Calculated properties

1. Pt5PdGe2Si (space group Amm2, #38): DFT (r2SCAN) lattice constant a 3.614 Å, lattice constant b 11.43 Å, lattice constant c 6.558 Å, density 15.39 g/cm³, mean distance to the nearest neighbour 2.486 Å, shortest distance between two atoms 2.453 Å
2. cesium yttrium cadmium bromide CsYCdBr6 (space group P312, #149), (11-20)-oriented surface, film 10.7 angstroms in thickness: SOGGA ionization energy 6.69 eV
3. Zr6Bi2As (space group P31m), In substituting for Bi, 1 in 6: hybrid DFT (HSE06) density of states within about 0.4 eV of the Fermi level 0.536 states/eV per atom
4. AsP3 (space group Cm, #8), Sb-for-As substitution, site fraction 1/12: optB86b-vdW (remark: doubtful: it includes the strain energy of another functional's geometry) substitution energy 0.27 eV
5. germanium phosphide (GeP) (space group R3m, #160), 2D sheet, 1 layer thick: HSE12 ionization energy 6.44 eV
6. Sr-Pt-In compound SrPtIn (space group P-62m, #189), (10-10)-oriented surface, film 6.6 angstroms in thickness: DFT-PBEsol (remark: doubtful) density of states within about 0.2 eV of the Fermi level 0.432 states/eV per atom
7. lutetium oxyselenide (Lu2O2Se) (space group P63/mmc, #194), (11-20)-oriented surface, film 7.4 angstroms in thickness: DFT-PBEsol theoretical band gap 2.18 eV
8. molybdenum vanadium selenide Mo3VSe8 (space group Pmm2, #25), S-for-Se substitution (site 2 of 4), 6.25% S-doped: GFN1-xTB (tight binding) (remark: doubtful: it relaxed to a cell whose proportions differ from the given one's by over 8%) density of states within about 0.4 eV of the Fermi level 0.549 states/eV per atom
9. tin zirconium bromide SnZrBr6 (space group C2/m, #12): MACE-MPA-0+D3(BJ) (machine-learned potential) volume 33.4 Å³/atom
10. barium strontium gallium oxide BaSrGa4O8 (space group Imm2, #44), neutral Cu in an interstitial position, supercell of 28 atoms: DFT (r2SCAN) largest shift of a host atom 0.737 Å
11. Au2GeBi2 (space group P-1, #2): DFT (r2SCAN) density of states within about 0.2 eV of the Fermi level 0.392 states/eV per atom
12. germanium disulfide (GeS2) (space group P42/nmc, #137), Te-for-S substitution, site fraction 1/16: PET-OMAD-S+D3(BJ) (machine-learned potential) substitution energy 1.03 eV
13. Sr-Zn-In compound Sr3ZnIn (space group Cmcm, #63), (001)-oriented surface, film 8.5 angstroms in thickness: DFT (r2SCAN) work function 2.93 eV
14. Hf-Zr-Ag compound HfZrAg (space group P4/nmm, #129), (100)-oriented surface, film 6.2 angstroms in thickness: DFT (r2SCAN) density of states within about 0.2 eV of the Fermi level 1.017 states/eV per atom
15. cesium rubidium palladium sulfide CsRbPdS2 (space group Imm2, #44), (100)-oriented surface, film 11.0 angstroms in thickness: DFT (r2SCAN) electron affinity 1.92 eV
16. MgCdGe2P4 (space group I-4, #82), Si-for-P substitution, site fraction 1/16: DFT-PBEsol theoretical widest gap near the Fermi level 0.847 eV, theoretical gap between filled and empty levels 0.021 eV